First-principles data

We ran r²SCAN+rVV10 on Pbcn-phase HfO2 with 3.12% uncompensated O vacancies on the O sublattice (clamped to the polar phase's (001) plane at -2% biaxial strain, in its own lowest orientation, Hf32O62 cell) and found that its V per cation is 35.84 Å3 and its average in-plane stress (positive = tensile, negative = compressive) is -2.3 GPa.
When a free-standing [010] NW (diameter 0.77 nm) of Cu3Al (Pmmn) (with the a axis shorter than b, 20 atoms per repeat, as Al5Cu15, 300 K, current along the wire) is calculated with PBEsol on rescaled r²SCAN geometries (remark: not checked against measurements), the ballistic conductance is 5.55 G₀, the G_ballistic/A is 0.923 ×10¹⁵ S/m², the area-normalized ballistic conductance relative to bulk is 0.961 and the relative conductivity σ/σ_bulk (constant-τ approximation, same τ for both) is 0.684.
We ran G0W0@ωB97X-D3(BJ)//ωB97X-D3(BJ) on gaseous dmap (name: 1-dimethylamino-2-propoxyl radical) (remark: not checked against measurements) and found that its binding energy of occupied level 25 counted down from the HOMO, degenerate levels counted once is 29.8 eV and its binding energy of occupied level 26 counted down from the HOMO, degenerate levels counted once is 31.0 eV.
When Li on Ta's site in amorphous Cu50Ta50 (mean over sites) is calculated with RPBE on r²SCAN geometries (remark: not checked against measurements; a learned potential made the glass; only 1 site gave a value; sites were chosen for an easy hop of the host's atom), the solute–vacancy binding energy for an adjacent Ta vacancy (positive = attraction) is 0.39 eV.
When the neutral complex [Ce(C10H12N2O8)(H2O)2] in water (distorted dodecahedral, singlet, ligand bound by 2 amine N and 4 carboxyl O; ligand, in any protonation state: ethylenediaminetetraacetate) is calculated with B3LYP-D4/C-PCM with no outer waters, the length of the shortest bond between Ce and a carboxyl O of the ligand is 2.263 angstrom, the longest Ce–O coordination bond length to a carboxyl donor atom is 2.285 angstrom, the shortest bond length from Ce to the ligand's amine N is 2.682 angstrom, the longest Ce–N_am bond length is 2.693 angstrom, the distance from Ce to the nearest coordinated water oxygen is 2.527 angstrom and the longest Ce–water bond distance is 2.532 angstrom.
When a complex of a substitutional Mg impurity at the Hf site and a substitutional Si impurity at the Hf site in monoclinic hafnia (P21/c) (charge -1, spin 1/2, about C1 symmetry, nucleus: O with 1 Si at 1.83 Å and 2 Hf at 2.10 to 2.11 Å, 2.47 Å from the atom with the most spin) is calculated with DFT-HSE06 (remark: this charge is never the stable one), the spin-up minus spin-down p occupation in the atom's PAW sphere is 0.015 electrons.
We ran DD-PBE0 on HSE06 geometries on a substitutional Pd impurity at the Ga site in β-gallium(III) oxide (charge 0, spin 1/2, on the Ga site with 6 O at a mean 2.00 Å, about C1 symmetry, nucleus: Pd with 6 O at 2.00 to 2.23 Å, part of the defect and with the most spin) (remark: transition-metal guests' couplings missed their lab check; the orbital term is left out, and may be large) and found that its axial term (A∥ − a)/2 of the hyperfine interaction with the palladium-105 nucleus is -38.4 MHz.
When F at a subsurface interstitial site of the C54-phase TiSi2(131) surface terminated by both Si and Ti (axes a < b < c, the most weakly bound atom of an adsorbed layer of 5.4 F atoms/nm² (4 per cell), with the others left on the surface, most stable site 2.15 to 4.3 Å deep) is calculated with rev-vdW-DF2 (remark: this method missed its lab check on pure metals; metastable, as a structure with a displaced host atom lies lower), the energy with respect to surface-adsorbed F is 2.96 eV.